- InGaZnO4 (amorphous, quench rate = 3 K/ps), Zn atom (bonded to 4 O; 3.43 Å from the defect) at an O vacancy holding two H (charge +2; as one H on metal and a hydroxyl; the missing O was bonded to 2 In and 1 Zn; nearest metals In at 2.1 Å, Zn at 2.1 Å, In at 2.2 Å, Ga at 2.9 Å and Zn at 3.4 Å): r2SCAN meta-GGA (remark: such values missed their lab check; a learned potential made the glass) quadrupole coupling C_Q of ⁶⁷Zn -21.9 MHz, field-gradient asymmetry η 0.78
- amorphous GaZnO_x (Ga/Zn = 1/2), Zn atom (bonded to 4 O at 1.93 to 2.02 Å), pristine structure from quench run 1: r2SCAN with semicore states (remark: such values missed their lab check; a learned potential made the glass) quadrupole coupling C_Q of ⁶⁷Zn 16.7 MHz
- amorphous 5:1:3 indium-gallium-zinc oxide, Zn atom (bonded to 4 O; 3.26 Å from the defect) at interstitial H (charge +1; as a hydroxyl; nearest metals In at 2.5 Å, In at 2.7 Å, Zn at 2.8 Å, In at 2.9 Å and In at 3.0 Å): r2SCAN meta-GGA (remark: such values missed their lab check; a learned potential made the glass) quadrupole coupling C_Q of ⁶⁷Zn 15.5 MHz, field-gradient asymmetry η 0.58
- amorphous In-Ga-Zn oxide (In:Ga:Zn = 2:1:1), Zn atom (bonded to 5 O; 3.23 Å from the defect) at interstitial H (charge -1; as a hydroxyl; nearest metals Ga at 2.4 Å, Ga at 2.7 Å, In at 2.7 Å, Ga at 2.8 Å and Ga at 3.1 Å): LAK on r2SCAN geometries (remark: such values missed their lab check; a learned potential made the glass; the structure isn't a minimum in HSE06; it may ionize in a larger cell; metals trap two of the electrons, and in HSE06 such forms are almost never as stable as charge +1) quadrupole coupling C_Q of ⁶⁷Zn 17.6 MHz
- amorphous 3:1:2 indium-gallium-zinc oxide, Zn atom (bonded to 4 O; 3.76 Å from the defect) at an O vacancy holding one H (charge -1; as H on metal; the missing O was bonded to 1 In, 1 Ga and 2 Zn; nearest metals Zn at 1.9 Å, Ga at 1.9 Å, Zn at 2.4 Å, In at 3.2 Å and Ga at 3.4 Å): LAK on r2SCAN geometries (remark: such values missed their lab check; a learned potential made the glass; it may ionize in a larger cell; metals trap two of the electrons, and in HSE06 such forms are almost never as stable as charge +1) quadrupole coupling C_Q of ⁶⁷Zn 27.4 MHz
- amorphous In-Ga-Zn oxide (In:Ga:Zn = 4:2:3), Zn atom (bonded to 4 O at 1.92 to 2.15 Å), defect-free, quenched sample 4: r2SCAN with semicore states (remark: such values missed their lab check; a learned potential made the glass) quadrupole coupling C_Q of ⁶⁷Zn -27.9 MHz
- amorphous In-Zn oxide (In:Zn = 1:3), Zn atom (bonded to 4 O; 3.07 Å from the defect) at interstitial H (charge -1; as H on metal; nearest metals Zn at 1.7 Å, Zn at 1.7 Å, Zn at 2.9 Å, In at 2.9 Å and Zn at 3.1 Å): HSE06 on r2SCAN geometries (remark: such values missed their lab check; a learned potential made the glass; usually not the lowest form at this charge) quadrupole coupling C_Q of ⁶⁷Zn 20.3 MHz
- amorphous 1:3:6 indium-gallium-zinc oxide, Zn atom (with a share of the trapped electrons; neighbours O at 1.94, 1.94 and 2.37 Å; nearest metal Ga at 2.36 Å; 1.82 Å from the defect) at an O vacancy holding one H (charge -1; as H on metal; the missing O was bonded to 2 Ga and 2 Zn; nearest metals Ga at 1.3 Å, Zn at 1.8 Å, Zn at 2.0 Å, Zn at 3.1 Å and Ga at 3.6 Å): HSE06 on r2SCAN geometries (remark: such values missed their lab check; a learned potential made the glass; metals trap two of the electrons, and in HSE06 such forms are almost never as stable as charge +1; includes a lasting rearrangement of the glass) quadrupole coupling C_Q of ⁶⁷Zn 39.9 MHz, field-gradient asymmetry η 0.67
- amorphous 1:1:2 indium-gallium-zinc oxide, Zn atom (bonded to 4 O; 2.59 Å from the defect) at interstitial H (charge +1; as a hydroxyl; nearest metals Ga at 2.5 Å, Zn at 2.6 Å, Zn at 2.6 Å, Ga at 2.7 Å and In at 2.7 Å): HSE06 on r2SCAN geometries (remark: such values missed their lab check; a learned potential made the glass; the sign means little, as η is near 1) quadrupole coupling C_Q of ⁶⁷Zn -15.8 MHz
- amorphous In-Zn oxide (In:Zn = 2:1), Zn atom (bonded to 4 O; 2.29 Å from the defect) at interstitial H (charge +1; as a hydroxyl; nearest metals Zn at 2.3 Å, In at 2.6 Å, In at 2.7 Å, In at 2.8 Å and In at 2.8 Å): HSE06 on r2SCAN geometries (remark: such values missed their lab check; a learned potential made the glass) quadrupole coupling C_Q of ⁶⁷Zn -21.3 MHz
- amorphous In-Zn oxide (In:Zn = 1:1), Zn atom (bonded to 4 O at 1.93 to 2.08 Å), defect-free, quenched sample 2: r2SCAN with semicore states (remark: such values missed their lab check; a learned potential made the glass) quadrupole coupling C_Q of ⁶⁷Zn -16.4 MHz
- amorphous 1:3:2 indium-gallium-zinc oxide, Zn atom (bonded to 6 O; to 4 O without the defect; 3.70 Å from the defect) at an O vacancy (charge +2; the missing O was bonded to 1 In, 1 Ga and 1 Zn; nearest metals Zn at 1.7 Å, Ga at 2.0 Å, In at 2.3 Å, Ga at 2.6 Å and Ga at 2.8 Å): r2SCAN meta-GGA (remark: such values missed their lab check; a learned potential made the glass) quadrupole coupling C_Q of ⁶⁷Zn 22.7 MHz, field-gradient asymmetry η 0.76